Calculated properties

At the DFT-LDA level, Pt₂AgAu [No. 10] shows a polycrystalline shear wave velocity of 1.854 km s⁻¹ and an elastic Debye temperature θD of 250.2 K.
At the DFT (PBEsol) level, Zr₄Fe₂Pd₂Bi₃Sb [No. 5] shows an electron effective mass of 0.90 mₑ.